Calculated properties

Within r2SCAN+rVV10, a (001)-oriented SrIrO3/P4mm-BaTiO3/SrIrO3 heterostructure with IrO2-terminated electrodes under short-circuit boundary conditions (17 cation layers, BaO-terminated, cubic perovskite SrIrO3 strained to match the film, abrupt interfaces, single domain) (remark: not checked against measurements) is found to have a lower principal value of the electrode's lattice-mismatch strain when fitted to the film (positive if stretched) of 0.1 % and a first principal strain ε_1 of the electrode lattice-matched to the film (tension positive) of 0.1 %.